First-principles data

* 4H-SiC in P6<sub>3</sub>mc, Si<sub>C</sub>-C<sub>Si</sub>, in its lowest form at each charge: HSE06 hybrid DFT (remark: not checked against measurements) (1+/0) charge transition level above the VBM 0.46 eV, pressure coefficient of the energy separation from the VBM up to the (+1/0) level 6 meV/GPa, shift per unit pressure of the (+1/0) trap depth measured from the conduction band edge, E<sub>C</sub> − E<sub>T</sub> -4 meV/GPa
* cristobalite-like GeSe<sub>2</sub> in I-42d, point defect Pd<sub>i</sub>: r2SCAN+rVV10 with HSE06 band edges (remark: a lower state may be missing; less sure for a partly filled d or f shell; a charge may not be stable) (2+/1+) charge transition level above the VBM 0.10 eV, (2+/1+) charge transition level below the CBM 2.28 eV
* AlN, point defect Mn<sub>Al</sub>, net spin 4 μB at charge 0 and 5 μB at charge -1: HSE06 hybrid DFT (0/1-) charge transition level above the VBM 2.29 eV, (0/1-) charge transition level below the CBM 3.30 eV; vs observed: AlN (P63mc): defect level above the valence band 2.6 eV (for Mn, deep acceptor, photoionization absorption bands)
* ordered AlSb<sub>0.5</sub>As<sub>0.5</sub> in P-4m2, point defect Cl<sub>i</sub>, an ordered alloy: DD-RSH-CAM (remark: a lower state may be missing; spin-orbit coupling matters here, and is left out; this method missed its lab check) (1+/1-) charge transition level above the VBM 0.57 eV, (1+/1-) charge transition level below the CBM 0.85 eV
* Y<sub>3</sub>Al<sub>5</sub>O<sub>12</sub> garnet, point defect Ni<sub>i</sub>: r2SCAN with HSE06 band edges (remark: a lower state may be missing; less sure for a partly filled d or f shell; an unsure finite-size correction; the carriers may be the host's own; a charge may not be stable; the host's gap may be too narrow) (4+/3+) charge transition level above the VBM 0.40 eV, (4+/3+) charge transition level below the CBM 5.85 eV
* HfSiO<sub>4</sub> in I4<sub>1</sub>/amd, point defect Co<sub>i</sub>: G0W0@r2SCAN + r2SCAN relaxation energies (remark: a lower state may be missing; less sure for a partly filled d or f shell; the host's gap may be too narrow; not converged with the cell's size; not checked against measurements) (0/1-) charge transition level above the VBM 6.05 eV, (1-/3-) charge transition level above the VBM 7.05 eV
* ScAl7N8 in Cm, Li on Al's site, an ordered alloy, on the 2a site with 4 N neighbours at a mean 1.91 Å: HSE06 hybrid DFT (remark: a lower state may be missing; the host's gap may be too narrow) (1-/2-) charge transition level above the VBM 1.72 eV, (1-/2-) charge transition level below the CBM 3.63 eV
* Si, Bi<sub>Si</sub>-Au<sub>Si</sub>, net spin 0 μB at charge 0 and 1 μB at charge -1: DD-r2SCAN (remark: the spin is unsure) (0/1-) charge transition level above the VBM 0.69 eV, (0/1-) charge transition level below the CBM 0.46 eV
* alpha-quartz SiO<sub>2</sub>, O<sub>i</sub>-Zr<sub>Si</sub>, net spin 1 μB at charge -1 and 0 μB at charge -2, in a metastable form at charge -2: HSE06 hybrid DFT (1-/2-) charge transition level above the VBM 4.41 eV, (1-/2-) charge transition level below the CBM 3.41 eV
* ferroelectric LiTaO3 in R3c, Pd on Ta's site: DD-RSH-CAM (remark: less sure for a partly filled d or f shell; a charge may not be stable) (1-/2-) charge transition level above the VBM 3.51 eV, (1-/2-) charge transition level below the CBM 3.03 eV, (2-/3-) charge transition level above the VBM 3.57 eV, (2-/3-) charge transition level below the CBM 2.97 eV, (3-/4-) charge transition level above the VBM 5.66 eV, (3-/4-) charge transition level below the CBM 0.88 eV
* interstitial O in amorphous In-Ga oxide (In:Ga = 1:1), at a site where it rests at charge 0 as a peroxide ion, with O bonded to Ga at 1.91 Å, In at 2.38 Å, and O bonded to In at 2.12 Å, In at 2.13 Å: r2SCAN meta-GGA (remark: a learned potential made the glass; not checked against measurements, and a related check on crystals missed; one site in one model) (0/2-) charge transition level above the VBM 0.93 eV
* cubic BAs in F-43m, C on As's site next to a vacancy of B, in its lowest form at each charge: r2SCAN meta-GGA (remark: the spin is unsure; not checked against measurements) (1-/2-) charge transition level above the VBM 0.83 eV, pressure coefficient of the energy separation from the VBM up to the (-1/-2) level -2 meV/GPa, shift per unit pressure of the (-1/-2) trap depth measured from the conduction band edge, E<sub>C</sub> − E<sub>T</sub> -5 meV/GPa